HISS predicts that Zn on Hf's site near the interface of amorphous HfO2 on amorphous In3GaZn2O8 (0.9 Å into the amorphous HfO2 from interface 2, at a site bonded to 8 O) (remark: one site in one model; includes a wider rearrangement of the stack; involves a charge at which the stack's own anions bond to each other; not converged with the cell's size; the same calculation in HSE06 missed its lab check) has an Et − Ev (+2/0), a-In₃GaZn₂O₈ of 1.35 eV.